crystal  space group  case  method  remark  result
all-amorphous Hf₀.₅Zr₀.₅O₂-on-SiO₂ stack  -  Si atom (bonded to 3 O at 1.60 to 1.65 Å and 1 Si at 2.58 Å; 1.4 Å from the defect's centre; 3.4 Å into the amorphous SiO2 from the interface) at an O vacancy (charge 0; 3.1 Å into the amorphous SiO2 from the interface) in a stack  PBEsol ΔSCF on HSE06 geometries  atoms' shifts narrowly missed their lab check; one small model of the interface; the frozen core made Si's shifts 12% too large in test molecules  Si 2p binding energy shift relative to the average inside the defect-free amorphous SiO₂ -0.37 eV; Si 2p initial-state shift with respect to the average binding energy in the interior of the amorphous SiO₂ without the defect 0.30 eV; screening contribution to the Si 2p binding-energy shift with respect to the average inside the a-SiO₂ without the defect -0.67 eV
HfO₂/SiO₂/(001) Si heterostructure  -  Si atom (bonded to 3 O at 1.61 to 1.63 Å and 1 Si at 2.38 Å; 1.3 Å from the defect's centre; 2.3 Å into the amorphous SiO2 from the SiO2/HfO2 interface nearest the channel's upper face) at an O vacancy (charge 0; 2.1 Å into the amorphous SiO2 from the SiO2/HfO2 interface nearest the channel's upper face) in a stack  PBEsol ΔSCF on HSE06 geometries  atoms' shifts narrowly missed their lab check; one small model of the interface; the frozen core made Si's shifts 12% too large in test molecules  ΔBE (Si 2p, same atom, with defect minus without) -0.56 eV; initial-state contribution to the Si 2p core-level shift relative to the same atom without the defect -0.15 eV; core-hole screening contribution to the Si 2p shift with respect to the same atom in the absence of the defect -0.41 eV
hafnon (HfSiO₄)  -  Si–vacancy complex (Si_Hf–V_O), charge +2, atom: Si with 6 O at 1.82 to 1.89 Å and 1 Si at 2.66 Å, part of the defect  r2SCAN ΔSCF  such values missed their lab check; the frozen core may make Si's shifts 10 to 20% too large  change in silicon 2p binding energy from its perfect-crystal value 2.76 eV; initial-state contribution to the Si 2p core-level shift relative to the perfect crystal 3.04 eV; core-hole screening component of the silicon 2p XPS chemical shift vs. the defect-free crystal -0.28 eV
cubic Y₂O₃  Ia3̄  Ge–Si complex (Ge_Y–Si_Y), charge -2, on the Y site with 6 O at 2.25 to 2.33 Å, atom: Si with 3 O at 1.65 to 1.70 Å and 1 Ge at 2.58 Å, part of the defect  r2SCAN ΔSCF  such values missed their lab check; the frozen core may make Si's shifts 10 to 20% too large  Si 2p core-level binding energy shift relative to substitutional Si on the Y site in charge state +1 -1.86 eV; initial-state Si 2p binding-energy shift with respect to the Si_Y defect with charge +1 -1.27 eV; core-hole screening contribution to the Si 2p binding-energy shift with respect to substitutional Si_Y with charge +1 -0.59 eV
SiO2 on Si(001) under 1.5% biaxial tension  -  Si atom (bonded to 1 H at 1.60 Å and 3 Si at 2.35 to 2.36 Å; bonded to the added H; 8.5 Å into the Si from the other interface) at interstitial H (charge +1; 8.2 Å into the Si from the interface) in a stack  HSE06 ΔSCF  atoms' shifts narrowly missed their lab check; one small model of the interface; the frozen core made Si's shifts 12% too large in test molecules  ΔBE (Si 2p, same atom, with defect minus without) 1.09 eV
coherent Si₀.₅Ge₀.₅/Si(001) heterostructure with Si₀.₅Ge₀.₅ strained to the substrate  -  Si atom (bonded to 4 Si at 2.34 to 2.35 Å; 2.6 Å from the defect's centre; 7.5 Å into the Si from the interface) at interstitial H (charge -1; 7.3 Å into the Si from the interface) in a stack  r2SCAN ΔSCF on HSE06 geometries  atoms' shifts narrowly missed their lab check; one small model of the interface; the frozen core made Si's shifts 12% too large in test molecules; includes this model's interface dipole  ΔBE(Si 2p) vs. the interior average of defect-free Si₀.₅Ge₀.₅ -0.50 eV
nitrided SiO2 on 4H-SiC(11-20)  -  Si atom (bonded to 1 H at 1.78 Å and 4 C at 1.89 to 1.95 Å; bonded to the added H; 6.8 Å into the 4H-SiC from the interface) at interstitial H (charge -1; 6.8 Å into the 4H-SiC from the interface) in a stack  PBEsol ΔSCF on HSE06 geometries  atoms' shifts narrowly missed their lab check; one small model of the interface; the frozen core made Si's shifts 12% too large in test molecules  Si 2p CLS vs. the mean BE inside defect-free 4H-SiC -0.50 eV; Si 2p ΔBE (initial-state part, ref. mean BE inside 4H-SiC without the defect) -0.44 eV; Si 2p CLS, final-state part (ref. mean line inside defect-free 4H-SiC) -0.06 eV
Si3N4 on Si(001)  -  Si atom (bonded to 4 N at 1.68 to 1.79 Å; 2.3 Å from the defect's centre; 1.0 Å into the amorphous Si3N4 from the interface) at interstitial H (charge +1; 0.4 Å into the Si from the interface) in a stack  PBEsol ΔSCF on HSE06 geometries  atoms' shifts narrowly missed their lab check; one small model of the interface; the frozen core made Si's shifts 12% too large in test molecules; includes this model's interface dipole  Si 2p CLS vs. the average BE inside defect-free Si 2.51 eV; initial-state component of the Si 2p binding-energy shift, referenced to the average peak position inside the pristine silicon 1.28 eV; screening contribution to the Si 2p binding-energy shift with respect to the average inside the silicon without the defect 1.23 eV
amorphous SiO2 on amorphous InGaZnO4 (model 2)  -  Si atom (bonded to 4 O at 1.60 to 1.64 Å; 3.4 Å from the defect's centre; 1.2 Å into the amorphous SiO2 from the interface) at an O vacancy (charge 0; 2.9 Å into the amorphous SiO2 from the interface) in a stack  PBEsol ΔSCF on HSE06 geometries  atoms' shifts narrowly missed their lab check; one small model of the interface; includes a wider rearrangement of the stack; atoms move off their sites; the carrier is trapped on other atoms nearby; the frozen core made Si's shifts 12% too large in test molecules  ΔBE (Si 2p, same atom, with defect minus without) -0.56 eV; initial-state contribution to the Si 2p core-level shift relative to the same atom without the defect -0.49 eV; core-hole screening contribution to the Si 2p shift with respect to the same atom in the absence of the defect -0.07 eV
Hf0.5Zr0.5O2/SiO2 on Si(001)  -  Si atom (bonded to 3 O at 1.66 to 1.69 Å and 1 Zr at 3.09 Å; 1.4 Å from the defect's centre; 0.2 Å into the amorphous SiO2 from the SiO2/Hf0.5Zr0.5O2 interface nearest the channel's lower face) at an O vacancy (charge 0; 0.9 Å into the amorphous Hf0.5Zr0.5O2 from the SiO2/Hf0.5Zr0.5O2 interface nearest the channel's lower face) in a stack  r2SCAN ΔSCF on HSE06 geometries  atoms' shifts narrowly missed their lab check; one small model of the interface; a final state kept from drawing electrons into an empty level; the frozen core made Si's shifts 12% too large in test molecules  ΔBE (Si 2p, same atom, with defect minus without) -1.59 eV
c-BN  -  Be–Si complex (Be_B–Si_B), charge 0, atom: Si with 4 N at 1.65 to 1.69 Å, part of the defect  HSE06 ΔSCF on r2SCAN geometries  such values missed their lab check; the frozen core may make Si's shifts 10 to 20% too large  Si 2p core-level binding energy shift relative to substitutional Si on the B site in charge state +1 -0.81 eV
SiO2 on Si3N4  -  added Si atom (bonded to 1 H at 1.45 Å, 2 N at 1.71 Å and 1 Si at 2.29 Å; 5.8 Å into the amorphous Si3N4 from the interface) at interstitial Si (charge -2; 5.8 Å into the amorphous Si3N4 from the interface) in a stack  r2SCAN ΔSCF on HSE06 geometries  atoms' shifts narrowly missed their lab check; one small model of the interface; includes a wider rearrangement of the stack; a bond of the stack has broken; the frozen core made Si's shifts 12% too large in test molecules  Si 2p binding energy shift relative to the average inside the defect-free amorphous Si₃N₄ -2.47 eV
HfO2/SiO2 on Si0.75Ge0.25(001) strained to Si  -  Si atom (bonded to 1 O at 1.65 Å, 2 Si at 2.32 to 2.35 Å and 1 Sb at 2.63 Å; bonded to the added Sb; 0.6 Å into the Si0.75Ge0.25 from the Si0.75Ge0.25/SiO2 interface at the channel's lower face) at a Si dangling bond (backed by two Ge and one Si) with Sb in place of the Si (charge 0; 0.2 Å into the Si0.75Ge0.25 from the Si0.75Ge0.25/SiO2 interface at the channel's lower face) in a stack  r2SCAN ΔSCF on HSE06 geometries  atoms' shifts narrowly missed their lab check; one small model of the interface; the alloy is an ordered stand-in; the frozen core made Si's shifts 12% too large in test molecules  ΔBE(Si 2p) vs. the interior average of defect-free Si₀.₇₅Ge₀.₂₅ 0.92 eV
w-AlN  -  Sc–Si complex (Sc_Al–Si_Al), charge -1, atom: Si with 3 N at 1.78 to 1.83 Å, 1 Al at 2.56 Å and 1 Sc at 2.59 Å, part of the defect  r2SCAN ΔSCF  such values missed their lab check; the frozen core may make Si's shifts 10 to 20% too large  Si 2p core-level binding energy shift relative to substitutional Si on the Al site in charge state +1 -2.65 eV; initial-state Si 2p binding-energy shift with respect to the Si_Al defect with charge +1 -2.15 eV; core-hole screening contribution to the Si 2p binding-energy shift with respect to substitutional Si_Al with charge +1 -0.50 eV